Computed values

When the gas-phase reaction Zr(NCO)(OMe)3 → Zr(OMe)3 + NCO is calculated with CCSD(T)//PBE0-D3(BJ) (remark: not checked against measurements), the bond dissociation enthalpy at 298 K is 505.6 kJ/mol.
When the gas-phase reaction GaCl(OiPr)2 → Ga(OiPr)2 + Cl is calculated with CCSD(T)//PBE0-D3(BJ) (remark: not checked against measurements), the bond dissociation enthalpy at 298 K is 426.3 kJ/mol.
When the gas-phase reaction MoF5 → MoF4 + F is calculated with CCSD(T)//PBE0-D3(BJ), the bond dissociation enthalpy at 298 K is 384.4 kJ/mol.
We ran ωB97M-V//PBE0-D3(BJ) on the gas-phase reaction Cr(CO)4 → Cr(CO)3 + CO (remark: this method missed its lab check; unsure, as CCSD(T) disagrees; a ground state's spin is unsure) and found that its bond dissociation enthalpy at 298 K is 125.5 kJ/mol, its Gibbs energy of reaction at 298 K and 1 bar is 68 kJ/mol, its Gibbs energy of reaction at 500 K and 1 bar is 28 kJ/mol and its Gibbs energy of reaction at 700 K and 1 bar is -11 kJ/mol.
We ran r²SCAN-D4//PBE0-D3(BJ) on the gas-phase reaction In(nPr)Cl2 → InCl2 + nPr (remark: not checked against measurements) and found that its bond dissociation enthalpy at 298 K is 223.7 kJ/mol.
We ran r²SCAN-D4//PBE0-D3(BJ) on the gas-phase reaction SiHMe(OEt)2 → SiHMe(OEt) + OEt (remark: not checked against measurements) and found that its bond dissociation enthalpy at 298 K is 461.4 kJ/mol.
When the gas-phase reaction BH2(iBu) → BH2 + iBu is calculated with r²SCAN-D4//PBE0-D3(BJ) (remark: not checked against measurements), the bond dissociation enthalpy at 298 K is 402.6 kJ/mol.
When the gas-phase reaction GeH3F → GeH2F + H is calculated with PBE0-D3(BJ), the bond dissociation enthalpy at 298 K is 339.6 kJ/mol and the reaction entropy at 298 K and 1 bar is 126 J/(mol K).
When the gas-phase reaction Si(GeH3)F3 → SiF3 + GeH3 is calculated with ωB97M-V//PBE0-D3(BJ), the bond dissociation enthalpy at 298 K is 331.9 kJ/mol, the Gibbs energy of reaction at 298 K and 1 bar is 284 kJ/mol, the Gibbs energy of reaction at 500 K and 1 bar is 250 kJ/mol and the Gibbs energy of reaction at 700 K and 1 bar is 218 kJ/mol.
We ran ωB97M-V//PBE0-D3(BJ) on the gas-phase reaction W(OMe)5 → W(OMe)4 + OMe (remark: not checked against measurements) and found that its bond dissociation enthalpy at 298 K is 303.2 kJ/mol, its Gibbs energy of reaction at 298 K and 1 bar is 256 kJ/mol, its Gibbs energy of reaction at 500 K and 1 bar is 223 kJ/mol and its Gibbs energy of reaction at 700 K and 1 bar is 190 kJ/mol.
When the gas-phase reaction MnCp(C2H4)(CO)2 → MnCp(C2H4)(CO) + CO is calculated with CCSD(T)//PBE0-D3(BJ), the bond dissociation enthalpy at 298 K is 170.4 kJ/mol.
We ran PBE0-D3(BJ) on the gas-phase reaction Ga(OH)2 → Ga(OH) + OH (remark: not checked against measurements) and found that its bond dissociation enthalpy at 298 K is 212.2 kJ/mol and its reaction entropy at 298 K and 1 bar is 139 J/(mol K).
When the gas-phase reaction CaH2 → CaH + H is calculated with PBE0-D3(BJ) (remark: not checked against measurements), the bond dissociation enthalpy at 298 K is 237.8 kJ/mol and the reaction entropy at 298 K and 1 bar is 95 J/(mol K).
When the gas-phase reaction SiF2Cl2 → SiF2Cl + Cl is calculated with CCSD(T)//PBE0-D3(BJ), the bond dissociation enthalpy at 298 K is 477.7 kJ/mol.
When the gas-phase reaction SiMe2Cl2 → SiMe2Cl + Cl is calculated with PBE0-D3(BJ), the bond dissociation enthalpy at 298 K is 469.9 kJ/mol and the reaction entropy at 298 K and 1 bar is 147 J/(mol K).
We ran PBE0-D3(BJ) on the gas-phase reaction MoOCl4 → MoOCl3 + Cl and found that its bond dissociation enthalpy at 298 K is 201.5 kJ/mol and its reaction entropy at 298 K and 1 bar is 160 J/(mol K).
When the gas-phase reaction HfCl3(SMe) → HfCl3 + SMe is calculated with PBE0-D3(BJ) (remark: not checked against measurements), the bond dissociation enthalpy at 298 K is 364.6 kJ/mol and the reaction entropy at 298 K and 1 bar is 158 J/(mol K).
We ran CCSD(T)//PBE0-D3(BJ) on the gas-phase reaction SeMe(NEtMe) → SeMe + NEtMe (remark: not checked against measurements) and found that its bond dissociation enthalpy at 298 K is 204.9 kJ/mol.
When the gas-phase reaction NiCl2(tmeda) → NiCl2 + tmeda (tmeda: tetramethylethylenediamine) is calculated with CCSD(T)//PBE0-D3(BJ) (remark: not checked against measurements; the program warned about an electronic state), the bond dissociation enthalpy at 298 K is 273.7 kJ/mol.
We ran ωB97M(2)//PBE0-D3(BJ) on the gas-phase reaction TiCl3(acac) → TiCl3 + acac (acac: acetylacetonato) (remark: not checked against measurements) and found that its bond dissociation enthalpy at 298 K is 376.0 kJ/mol.
When the gas-phase reaction Si(NCO)(OMe)3 → Si(OMe)3 + NCO is calculated with ωB97M(2)//PBE0-D3(BJ) (remark: not checked against measurements), the bond dissociation enthalpy at 298 K is 540.4 kJ/mol.
We ran ωB97M(2)//PBE0-D3(BJ) on the gas-phase reaction WF4 → WF3 + F and found that its bond dissociation enthalpy at 298 K is 528.5 kJ/mol.